Calculated properties

rVV10 predicts that C30H12S4 in P-1 (remark: doubtful) has an orientationally averaged effective hole mass (harmonic average) of 7.030 mₑ.
LMBJ predicts that AgGaMg2O3Se in Cm has an orientationally averaged effective hole mass (harmonic average) of 2.232 mₑ.
SCAN+rVV10 gives FNbO3Tl2 in I4mm (-1.5% strain along [100], no Poisson relaxation) an orientationally averaged effective hole mass (harmonic average) of 1.666 mₑ.
r2SCAN+rVV10 gives C7H3ClN2O2 in P-1 (+2.25% biaxial strain in the (001) plane) an orientationally averaged effective hole mass (harmonic average) of 3.084 mₑ, a ΔE vs. the undeformed cell of 0.608 meV per atom and a direction-averaged in-plane stress σip (positive for tension) of 0.309 GPa.
HSE06+D3 gives BrN3O3Ru in P63mc (remark: doubtful) an orientationally averaged effective hole mass (harmonic average) of 2.290 mₑ.
PBEsol gives Ag2BaS3SeSi in P21 an orientationally averaged effective hole mass (harmonic average) of 0.464 mₑ, a Γ-point frequency of the computational cell's topmost phonon branch of 518.2 cm⁻¹ and a relative energy E_rel (reference: Cm ordering) of -0.112 meV per atom.
PBEsol+D3 predicts that Cd3Mg3S4Se2 in P3m1 has an orientationally averaged effective hole mass (harmonic average) of 0.473 mₑ.
LDA gives O6SeY2 in I-42m (remark: doubtful) an orientationally averaged effective hole mass (harmonic average) of 2.093 mₑ.
BEEF-vdW predicts that Ag4Cd2GeS8Sn in Pm (at 1.5 GPa) has an orientationally averaged effective hole mass (harmonic average) of 0.402 mₑ.
rMS-RPBEl gives HS2Ta in R3m an orientationally averaged effective hole mass (harmonic average) of 0.894 mₑ.
LAK predicts that AgS2Y in C2/m has an orientationally averaged effective hole mass (harmonic average) of 0.475 mₑ.
r2SCAN gives As2O8SrTi in C2/c (remark: doubtful) an orientationally averaged effective hole mass (harmonic average) of 4.657 mₑ.
r2SCAN gives Fr3YLu2S6 in C2/m (at 1 GPa) an orientationally averaged effective hole mass (harmonic average) of 0.578 mₑ.
PBEsol gives Sc2In2BN5 in R3m (at 20 GPa) an orientationally averaged effective hole mass (harmonic average) of 0.807 mₑ.
r2SCAN gives NiAs-type BaO in P63/mmc (-3% equibiaxial strain in (10-10)) (remark: doubtful: two programs disagree under PBEsol) an orientationally averaged effective hole mass (harmonic average) of 0.951 mₑ.
vdW-DF2 gives SrSnF6 in R-3m an orientationally averaged effective hole mass (harmonic average) of 2.880 mₑ.